First-principles data

an extra Pd atom in amorphous Ta50Si20N30, relaxed from the largest voids, mean over sites by PBEsol on r2SCAN geometries (remark: the same calculation in r2SCAN missed its lab check; a learned potential made the glass; the glass settled further at some sites; single hops understate the barrier to diffusion) → lowest single-hop migration barrier 1.55 eV, saddle-point solution energy of the lowest-barrier hop vs. bulk Pd 1.29 eV
amorphous W2N with one added Pt atom, atom relaxed after insertion at the largest voids, unweighted mean over sites by RPBE on r2SCAN geometries (remark: the same calculation in r2SCAN missed its lab check; a learned potential made the glass; some hops end in hardly any well; single hops understate the barrier to diffusion) → lowest single-hop migration barrier 2.19 eV, saddle-point solution energy of the lowest-barrier hop vs. bulk Pt 2.39 eV